Computed values

r2SCAN+D3(BJ) gives Rb2RhF6 (space group P-3m1, no. 164) a largest on-site spin moment of 0.650 μB.
hybrid DFT (HSE06) predicts that a C substitutional on O (3-fold site) in M'-GdTaO4 (6.25% C doping) has a calculated energy separation between the highest filled and lowest empty states of 2.487 eV, a total spin magnetic moment of the cell of 30 μB and a largest on-site spin moment of 6.965 μB.
hybrid DFT (HSE06) gives the (010) face of C54 RuAl2 (t_film = 8.0 Å) (remark: doubtful) an E_vac − E_F of 4.9 eV.
DFT (r2SCAN) gives the (110) face of V5Cr4 (space group I4/mmm, no. 139) (t_film = 18.4 Å) an average nearest-neighbor distance of 2.463 Å, a film thickness (nucleus to nucleus) of 16.32 Å and a shortest interatomic contact of 2.436 Å.
HISS+SOC predicts that SrIn2SnO6 (space group R-3, no. 148) (remark: doubtful) has a reciprocal of the direction-averaged inverse hole effective mass of 1.620 m0.
DFT (PBEsol) predicts that a Si substitutional on Ga (site 2 of 4) in Sr3Ga8 (space group C2/m, no. 12) (1 of 24 replaced) has a substitution energy E_sub of 0.0 eV.
r2SCAN+SOC predicts that a Se substitutional on W in WAs2 (space group C2/m, no. 12) (1 of 12 replaced) (remark: doubtful: it includes the strain energy of another functional's geometry) has a substitution energy E_sub of 2.4 eV.
hybrid DFT (HSE06) predicts that the (100) face of Cs3TaO4 (space group I-42m, no. 121) (t_film = 6.1 Å) has a surface energy γ of 0.2 J/m^2.
hybrid DFT (HSE06) gives the (10-10) surface of La2Cu6P3 (space group P-62m) (12.4 Å film) (remark: doubtful: it includes the strain energy of another functional's geometry) a surface energy γ of 0.9 J/m^2.
DFT (PBEsol) gives Sc2GeTe4 (space group I-4m2) a wavenumber of the lowest-lying optical phonon at the Brillouin zone centre (negative if imaginary) of 11.23 cm⁻¹.
DFT (r2SCAN) gives V substituting for Cr in CrN2 (space group P63/mmc) (1 in 18) (remark: doubtful) a substitution energy E_sub of -0.8 eV.
r2SCAN+SOC predicts that the (001) face of Sr2Pd (space group Pnma, no. 62) (t_film = 14.5 Å) has an E_vac − E_F of 2.5 eV.
OFR2 gives PuMn2Si2 (space group I4/mmm, no. 139) an electronic density of states near the Fermi level (within about 0.2 eV) of 0.988 states/eV per atom, a spin polarization near the Fermi level of 63.61 % and a largest on-site spin moment of 4.710 μB.
AM05 predicts that a F substitutional on S in K2MoO3S (space group P-1, no. 2) (1 of 4 replaced) (remark: doubtful: it includes the strain energy of another functional's geometry) has a substitution energy E_sub of -1.4 eV.
DFT (r2SCAN) gives the (010) face of TlInTiF6 (space group Cm, no. 8) (t_film = 12.1 Å) a surface energy γ of 0.1 J/m^2.
PET-OMat-S (machine-learned potential) predicts that Fe2Ir3 (space group R-3m, no. 166) (remark: without LO-TO splitting) has a highest Γ-point phonon frequency of 270 cm⁻¹.